[PET-OMat-S (machine-learned potential)] trigonal TaVCrC (No. 164), under an applied pressure of 6 GPa: volume = 12.3 Å³/atom
[vdW-DF-C09] orthorhombic Mn3CuAu2Sn2 (No. 38), under uniaxial strain of +2% in the [100] direction: density of states within about 0.2 eV of the Fermi level = 0.748 states/eV per atom, spin polarisation near the Fermi level = -32.59 %, largest spin moment on one atom = 3.222 μB, energy relative to the unstrained cell = 2.902 meV/atom, uniaxial stress, positive in tension = 2.138 GPa
[GGA-PBEsol] tetragonal ScTiCu2 (No. 123), ε_biax = -3.6% in the (001) plane: lattice constant a = 3.006 Å, lattice constant c = 6.584 Å, density = 6.137 g/cm³, mean distance to the nearest neighbour = 2.644 Å, shortest distance from Cu to its first shell of neighbours = 2.597 Å, longest distance from Cu to its first shell of neighbours = 3.006 Å
[r²SCAN] WSTe, sheet, biaxial strain ε∥ = +1% (remark: doubtful): electron affinity = 3.30 eV
[GGA-PBEsol] Mg3Al2N4 (C2/c), -2.25% biaxial strain in the (010) plane: volume = 10.5 Å³/atom
[GGA-PBEsol] orthorhombic MgCdHg3Te5 (No. 44): formation energy = -0.32 eV/atom
[r²SCAN] orthorhombic LiCr3O8 (No. 58), under uniaxial strain of +1% in the [001] direction (remark: not the ground state): longest distance from Cr to its first shell of neighbours = 1.974 Å, mean transverse strain = -0.383 %
[GGA-PBEsol] SiGe (R3m), -0.5% biaxial strain in the (0001) plane: energy relative to the unstrained cell = 0.647 meV/atom, mean in-plane stress, positive in tension = -0.979 GPa
[HSE06@PBE] Sn2Ge2SeTe3 (Pm), -1.5% uniaxial strain along [100]: computed band gap = 0.41 eV
[LDA] trigonal ordered Cd0.5Mg0.5Se (No. 156): volume = 26.8 Å³/atom
[PBE0@PBE] LiTaO3 (R3c), at 12 GPa: computed smallest direct gap = 6.686 eV [observed: LiTaO3 (R3c) at ambient pressure: smallest direct gap = 4.9 eV (298 K)]
[MACE-MPA-0 (machine-learned potential)] Li2TaNbO6 (R3), +2.25% shear strain between [11-20] and [0001]: energy relative to the unstrained cell = 1.117 meV/atom, shear stress = 1.458 GPa